Computed values

When RuCp2 adsorbed on fluorinated monoclinic HfO2(001), with 7.6 bridging F per nm² (undissociated, 0.95 molecules/nm²) is calculated with r2SCAN+rVV10 (remark: one of several forms of this termination; the surface is metastable, as it has a lower form), the adsorbate net charge from Bader analysis is 0.08 e and the adsorption-induced vacuum level shift is -0.74 eV.
We ran ωB97M-V/SMD//B3LYP-D4 on the aqueous oxidation of the Si-Si bond of SiH2-SiH2 in the ring SiH2(SiH2)3 (a cluster model of amorphous silicon) by H2O2 (3 additional explicit waters, etchant concentration 1 mol L⁻¹, via a stepwise oxidation mechanism, not the lowest route located) (remark: this method missed its lab check) and found that its largest free energy barrier at 25 °C measured from the reactants or any preceding minimum is 117.0 kJ mol⁻¹.
We ran HSE06 on r2SCAN geometries on an O atom (bonded to 1 Ga and 2 Zn; 3.08 Å from the defect) at an O vacancy (charge +2; the missing O was bonded to 1 In and 2 Ga; nearest metals In at 2.1 Å, Ga at 2.6 Å, Ga at 2.6 Å, In at 3.3 Å and Zn at 3.4 Å) in amorphous InGaZnO4 of low density (5.53 g/cm³) (remark: such values missed their lab check; a learned potential made the glass) and found that its ¹⁷O quadrupolar coupling constant C_Q is 5.76 MHz.
When gaseous TiCpF2 (name: (cyclopentadienyl)difluorotitanium) is calculated with B2GP-PLYP-D3(BJ)//ωB97X-D3(BJ) (remark: not checked against measurements; a ground state's spin is unsure), the EA (adiabatic) is 0.49 eV and the anion vertical detachment energy is 0.85 eV.
When a C atom (bonded to 3 F and C; one of 2 alike) of gaseous (hexafluoroacetylacetonato)(vinyltrimethylsilane)copper (Cu(hfac)(vtms)) (isolated molecule) is calculated with HSE06 ΔSCF on r2SCAN+rVV10 geometries (remark: its lab check passed, but lacked some of these elements), the C 1s binding energy (referenced to the vacuum level, calibrated to one measured line) is 298.40 eV and the C 1s core-level shift with respect to C bound to 4 H atoms in gaseous CH4 is 7.56 eV.
When aluminum and phosphorus co-doped tetragonal-phase HfO2 (P42/nmc), at 6.25% and 6.25% of cation sites, respectively (0 GPa, Hf28Al2P2O64 quasirandom supercell, single configuration) is calculated with HSE06 (remark: not checked against measurements; the tetragonal cell is distorted, and is tetragonal only on average), the shortest edge length of the pseudo-cubic unit cell is 5.028 Å, the length of the middle pseudocubic axis is 5.059 Å and the longest edge of the pseudocubic cell is 5.197 Å.
When CC(CF3)O(ads) → CF3CO(ads) + C(ads) on Ir(111) is calculated with harmonic transition-state theory on rev-vdW-DF2 (remark: this method missed its lab check on barriers), the log10(k1/s⁻¹), forward step, T = 200 °C is 6.4, the log10(k1/s⁻¹), forward step, T = 300 °C is 7.6, the log10(k1/s⁻¹), forward step, T = 400 °C is 8.4 and the log10 of the reverse rate coefficient in s⁻¹ per surface site at 300 °C, for unit coverages of the reacting species is 6.3.
When an In atom (neighbours O at 2.10, 2.10, 2.11, 2.12 and 2.15 Å; nearest metal In at 3.12 Å) in amorphous In-Ga oxide (In:Ga = 1:1) (defect-free, quenched sample 2) is calculated with r2SCAN ΔSCF (remark: not checked against measurements; a learned potential made the glass), the indium 3d core-level binding energy minus its mean value in the film without defects is 0.13 eV.